DFT results

Within HSE06@PBE, orthorhombic Ta<sub>2</sub>O<sub>5</sub> (space group Cmmm) is found to have a theoretical energy band gap of 3.94 eV. Experiment gives Ta2O5 (phase not stated) a band gap of 4.0 eV.
Within MS2, tetragonal Mn<sub>4</sub>CoNiCu<sub>2</sub>Sb<sub>4</sub> (space group I-42m) is found to have a theoretical energy band gap of 0.00 eV.